1. MgMnF₆ (space group No. 148), gap: HSE06, wavelength: 226, period: 91, width: 27, height: 137: Meep, on r²SCAN+U with the gap of HSE06 wire-grid extinction ratio (ER) at λ = 226 nm 1.3 dB, transmittance of the wire-grid polariser at a wavelength of 226 nm 93 %